First-principles data

We ran HSE12s on SnTaVS6 (P-31m) (remark: not the ground state) and found that its magnetic moment per atom is 0.2 μ_B/atom. We ran PBEsol on CsRbMgCrH6 (P3m1) (ferromagnetic (10-11) planes stacked antiferromagnetically) and found that its magnetic moment per atom is 0.0 μ_B/atom. When Rb3NiO2 (P42/mnm) (+0.75% uniaxial strain along [110]) is calculated with HSE06, the magnetic moment per atom is 0.2 μ_B/atom. When CoNiCu (P3m1) is calculated with LDA, the magnetic moment per atom is 0.7 μ_B/atom. We ran r2SCAN on MgMn2SeTe2 (Immm) (remark: not the ground state) and found that its magnetic moment per atom is 1.7 μ_B/atom. When UPd2Si2 (I4/mmm) (+3.6% biaxial strain parallel to (001), zero out-of-plane strain) is calculated with HSE06, the magnetic moment per atom is 0.0 μ_B/atom. When YbMnSb2 (P4/nmm) (spins up-up-down-down) is calculated with r2SCAN (remark: 4f moments left out), the magnetic moment per atom is 0.0 μ_B/atom. When CuSiO3 (Pmma) is calculated with PBE0 (remark: not the ground state), the magnetic moment per atom is 0.2 μ_B/atom. We ran HISS on α-NiMoO4 (C2/m) and found that its magnetic moment per atom is 0.3 μ_B/atom. We ran DD-r²SCANH on GdAgOS (P4/nmm) and found that its magnetic moment per atom is 1.8 μ_B/atom. We ran PBEsol on Mn2CoPt2Pd3 (Amm2) and found that its magnetic moment per atom is 1.3 μ_B/atom. We ran LDA+U on Eu2MnH6 (P-3m1) and found that its magnetic moment per atom is 1.7 μ_B/atom. When O (P4_2/mnm) (at p = 1.5 GPa) is calculated with rVV10, the magnetic moment per atom is 1.0 μ_B/atom. We ran PBEsol on mawsonite (Cu6Fe2SnS8) (remark: not the ground state) and found that its magnetic moment per atom is 0.3 μ_B/atom. We ran r2SCAN on Sr2FeWSe6 (Fm-3m) and found that its magnetic moment per atom is 0.4 μ_B/atom. We ran r2SCAN on FeCuNi5 (Imm2) and found that its magnetic moment per atom is 0.9 μ_B/atom. When PuB12 (Fm-3m) (+2% uniaxial deformation along [001]) is calculated with LDA, the magnetic moment per atom is 0.3 μ_B/atom. When ZrFeCo4 (F-43m) is calculated with LDA, the magnetic moment per atom is 1.2 μ_B/atom. We ran r2SCAN on CrAl2 (Pnma) (ferromagnetic (010) planes stacked antiferromagnetically) and found that its magnetic moment per atom is 0.0 μ_B/atom. We ran r²SCAN+rVV10 on CoPt5Zn4 (P4/mmm) (+1% biaxial strain parallel to (001), zero out-of-plane strain) and found that its magnetic moment per atom is 0.3 μ_B/atom. We ran HSE06 on MgCr5Te8 (F-43m) and found that its magnetic moment per atom is 1.1 μ_B/atom. When Mn2Co3NiAu2N (Fmm2) is calculated with HSEsol, the magnetic moment per atom is 1.6 μ_B/atom. When La2CoPt3Ge4 (P-4m2) (spin-polarized, FM) is calculated with r2SCAN, the magnetic moment per atom is 0.1 μ_B/atom. We ran r2SCAN on Ba3SrV2O8 (Amm2) and found that its magnetic moment per atom is 0.1 μ_B/atom.